Simulation summary

| Compound | Space group | System | Theory | Result |
|---|---|---|---|---|
| CdHgZn4S2Te4 | C222 | - | PBEsol | longitudinal speed of sound in a polycrystal 3.691 km/s; transverse speed of sound in a polycrystal 1.863 km/s; elastic Debye temperature 208.2 K |
| MgAs2 | I4122 | - | PET-OMat-S (machine-learned potential) | elastic constant C44 21.28 GPa; highest zone-centre vibration of the computed cell 270.1 cm⁻¹; Poisson's ratio (Hill average) 0.314 |
| InGa3As2P2 | Amm2 | - | HSE06 | calculated band gap 1.31 eV |
| Ga2AlNAs2 | P3m1 | - | PBEsol | formation energy -0.14 eV per atom |
| ScAu2Sb | P4/mmm | - | PBEsol | elastic constant C13 101.0 GPa; elastic constant C33 134.5 GPa; elastic constant C44 32.01 GPa; Drude plasma energy (mean over directions) 5.450 eV; Drude plasma energy (in the basal plane) 5.143 eV; Drude plasma energy (along c) 6.015 eV |
| L12 Fe3Ga | - | -1% biaxial strain parallel to (001) | vdW-DF2 | lowest optical phonon at the zone centre (negative if imaginary) 156.7 cm⁻¹ |
| HgZn7Se8 | P3m1 | - | PET-MAD-S 1.6 (machine-learned potential) | lowest optical phonon at the zone centre (negative if imaginary) 19.35 cm⁻¹; mean lattice thermal conductivity at 300 K 3.113 W/(m K); lattice thermal conductivity across the c axis at 300 K 4.071 W/(m K); lattice thermal conductivity along the c axis at 300 K 1.197 W/(m K); mean lattice thermal conductivity at 300 K with a single isotope of each element 3.270 W/(m K) |
| NbOsAs | F-43m | - | GAM | formation energy 0.15 eV per atom |